DFT results

Crystal	Symmetry	Case	experimental value	Method	Result
EuY2Cu2Al7	R-3m	-	-	DFT-r2SCAN	zz component of the Eu electric-field-gradient tensor in its principal axis system 6.06 ×10²¹ V/m²; asymmetry parameter of the electric field gradient at Eu 0.02; size of the Eu NMR quadrupolar coupling CQ 132 MHz; maximum europium nuclear quadrupole resonance (NQR) frequency 39.7 MHz; zz component of the Y electric-field-gradient tensor in its principal axis system 1.43 ×10²¹ V/m²; asymmetry parameter of the electric field gradient at Y 0.07
Au4Zn2Sn3	C2/m	-	-	DFT-r2SCAN	number of 5d electrons per gold atom in filled states 9.7; centroid of the occupied Au 5d PDOS (EF = 0) -5.00 eV; number of 3d electrons per zinc atom in filled states 10; centroid of the occupied Zn 3d PDOS (EF = 0) -7.66 eV; number of 5s electrons per tin atom in filled states 1.8; centroid of the occupied Sn 5s PDOS (EF = 0) -6.92 eV
Hf5TaSi4	P4/m	-	-	DFT-r2SCAN	elastic tensor component C11 336 GPa; elastic tensor component C12 71.1 GPa; elastic tensor component C13 105 GPa; elastic tensor component C33 233 GPa; elastic tensor component C44 133 GPa; elastic tensor component C66 104 GPa
MgCd2ZnTe4	I-4	-	-	r2SCAN+rVV10 shifted to the HSE06 gap	theoretical excess of the optical onset over the energy gap 0.03 eV; direct-transition absorption onset at α = 10 × 10⁴ cm⁻¹ 3.25 eV; α at 589 nm (direct transitions only) 0.00 per μm; ideal solar cell efficiency for a 0.5 μm thick absorber with direct absorption only 18.4 %
S	Cc	-	S (orthorhombic, Fddd): band gap 2.6 eV	DFT-HSE06	theoretical direct band gap 3.26 eV; theoretical band gap with SOC 2.91 eV
Mg3Ga9Al2	Immm	-	-	DFT-r2SCAN	G 17.6 GPa; E-modulus 48.1 GPa; transverse contraction ratio 0.37; density ρ 4.92 g/cm³; bulk modulus (K) 61.7 GPa; universal anisotropy 0.69
Y5AuZn4	P4/mmm	-	-	DFT-r2SCAN	free-carrier plasma energy without interband screening 3.72 eV; smallest principal value of unscreened ħω_p 3.16 eV; lowest plasmon energy 12.59 eV; solar absorptance αs (opaque) 46 %; light transmittance τv of a 10 nm layer 29 %; hyperbolic bandwidth 0.00 eV
LiFeHP2O7	P-1	-	-	DFT-HSE06	maximum absolute local magnetic moment on Fe (atomic-sphere integration) 3.43 Bohr magnetons
Sc2HfCu4Si4	Immm	-	-	DFT-r2SCAN	free-carrier plasma energy without interband screening 3.31 eV; smallest principal value of unscreened ħω_p 2.85 eV; lowest plasmon energy 17.49 eV; solar absorptance αs (opaque) 48 %; light transmittance τv of a 10 nm layer 20 %; hyperbolic bandwidth 0.00 eV
Sc3Ir2Sn3	P-62m	-	-	DFT-r2SCAN	minimum scandium–iridium bond distance d_min 2.80 Å; minimum iridium–tin bond distance d_min 2.86 Å
Ag2SnTe3	Cmc21	119Sn Mössbauer effect	-	r2SCAN+rVV10	Sn isomer shift δ (vs. CaSnO3 or SnO2) 1.99 mm/s; quadrupole splitting (QS) at the Sn site 0.91 mm/s; zz component of the Sn electric-field-gradient tensor in its principal axis system -10.1 ×10²¹ V/m²; asymmetry parameter of the electric field gradient at Sn 0.75
GaAlBi	P-1	-	-	DFT-r2SCAN	volume-normalized absorption cross section of a small nanosphere in water (400–700 nm) 7.7 μm²/μm³; volume-normalized absorption cross section of a small nanosphere in water (700–1350 nm) 2.4 μm²/μm³